Simulation summary

PET-MAD, by classical dynamics predicts that Mg2AgKCl6 in Pmc21, no. 26 (element: Ag, temperature: 600, vacancies: 4) (remark: an upper limit) has a log10 Ag self-diffusivity (or upper limit) in MD simulations with a universal machine-learned force field at T = 600 K and 4% Ag-site vacancy concentration of -6.92 cm²/s and a log₁₀ σ_Ag (ionic, 600 K, 4% of Ag sites vacant, universal-potential MD, value or upper limit) of -2.83 S/cm.